Calculated properties

According to PBEsol ΔSCF on r²SCAN+rVV10 geometries, a surface Co atom (bonded to 7 Si, and to C of the adsorbate; 0.5 Å below the adsorbate-free surface's top heavy atom) beside intact adsorbed acetylacetone (enol) on clean CoSi2(111) with the surface stacking sequence Si/Co/Si (coverage 0.91 × 10¹⁴ cm⁻²) (remark: its lab check passed, but had no case like this; its calibration, in a metal, may not carry over) has a Co 2p3/2 binding energy (referenced to the Fermi level, calibrated to one measured line) of 778.59 eV.

According to RPBE ΔSCF on r²SCAN+rVV10 geometries, a surface Co atom (bonded to H and 9 Co; level with the adsorbate-free surface's top heavy atom; one of 2 alike) beside reacted SiH4 (split into SiH3 (on Co) and H (on Co)) on bare Co(0001) surface (coverage 1.19 × 10¹⁴ cm⁻²) (remark: its lab check passed, but had no case like this; its calibration, in a metal, may not carry over; other products may be lower; about the mean of a spin-split line) has a Co 2p3/2 binding energy (referenced to the Fermi level, calibrated to one measured line) of 778.15 eV.